6H-SiC (P63mc), started as P63mc (form 1) | WC (remark: doubtful: it includes the strain energy of another functional's geometry) | total energy with respect to the R3m structure: -0.45 meV per atom